Computed values

Crystal	Symmetry	Case	Functional	Result
Co2B	I4/mcm	+2.4% biaxial strain in the (001) plane, other dimensions held	PBEsol	mean distance to the nearest neighbour 2.124 Å; shortest distance from B to its first shell of neighbours 2.087 Å; longest distance from B to its first shell of neighbours 2.143 Å
TiPtPb	F-43m	-	HSE06	volume 20.5 Å³/atom
BaCaPb	Pnma	under biaxial strain of -1% in the (100) plane	r2SCAN	volume 38.4 Å³/atom
Sc3CuSiS7	P63	shear strain of +2.25% between the [1-100] and [11-20] directions	r2SCAN	energy relative to the unstrained cell 1.150 meV/atom; shear stress 0.873 GPa